Within r²SCAN, ruthenium aluminide (Pm-3m) (biaxial tension, ε_xx = ε_yy, σ_zz = 0, z ⊥ (100)) (remark: run without spin, though a magnetic state lies lower at the highest stress) is found to have an E_strain at 0.8% biaxial strain of 1.8 meV atom⁻¹, an E_strain at 2% biaxial strain of 11.2 meV atom⁻¹, an E_strain at 4% biaxial strain of 43.7 meV atom⁻¹, an E_strain at 6% biaxial strain of 96.1 meV atom⁻¹, an E_strain at 8% biaxial strain of 166.4 meV atom⁻¹ and an E_strain at 10% biaxial strain of 252.4 meV atom⁻¹.